Simulation summary

Formula & Symmetry & System & Method & Result & experimental value \\
\hline
ordered Na$_{1.5}$Li$_{0.5}$Se & P$\bar{4}$m2 & - & r2SCAN0 & calculated smallest direct gap 4.251 eV & - \\
Cu$_2$AlBS$_4$ & I$\bar{4}$ & - & HSE06 hybrid DFT & calculated smallest direct gap 3.024 eV & - \\
ScSbO$_4$ & Cmmm & (010) plane strained biaxially by -1% & WC & calculated smallest direct gap 1.858 eV & - \\
magnesium selenide & R3m & - & HSE06 hybrid DFT & calculated smallest direct gap 3.632 eV & MgSe (zinc blende, F-43m): band gap 4.05 eV (300 K) \\
cadmium monoxide & P6$_3$mc & - & HSE06 hybrid DFT & calculated smallest direct gap 1.021 eV & CdO (Fm-3m): smallest direct gap 2.28 eV \\
Ba$_2$AuO$_2$I & R$\bar{3}$m & - & PBEsol+U & calculated smallest direct gap 2.473 eV & - \\
Hg2ZnSeTe2 & Imm2 & -3.6% uniaxial strain along [100] & HSE06 hybrid DFT & calculated smallest direct gap 0.188 eV; E$_{strained}$ − E$_{unstrained}$ 6.722 meV/atom; uniaxial stress (+ tensile, − compressive) -1.932 GPa & - \\
Cd$_3$BeS$_3$Te & R3m & - & HSE06 hybrid DFT & calculated smallest direct gap 2.049 eV & - \\